First-principles data

Ba4LaO5 (R-3m) / r2SCAN / formation enthalpy: -2.83 eV/atom
MgIrIn4 (I4/mcm) / r2SCAN / formation enthalpy: -0.25 eV/atom
YCoW2O8 (Pc) / r2SCAN+U / formation enthalpy: -2.44 eV/atom
Sr4Mg3CdCo4(PO4)8 (P1) / r2SCAN+U / formation enthalpy: -2.68 eV/atom
NdAuIn (P-62m) / PBEsol / formation enthalpy: -0.77 eV/atom
InGa3O6 (P-1) / r2SCAN / formation enthalpy: -2.02 eV/atom
Ba2Bi2O5 (P21/c) / HSE06 / formation enthalpy: -1.90 eV/atom
LaIr2B2C (I4/mmm) / r2SCAN / formation enthalpy: -0.64 eV/atom
Ca3Mn2O7 (Cmc21) / r2SCAN+U+rVV10 / formation enthalpy: -2.70 eV/atom
Cu2TcI6 (R-3) / r2SCAN+rVV10 / formation enthalpy: -0.18 eV/atom
Ba2Sc2O5 (Pbam) / r2SCAN+rVV10 / formation enthalpy: -3.49 eV/atom
ThCu2Ga2 (P4/nmm) / r2SCAN / formation enthalpy: -0.48 eV/atom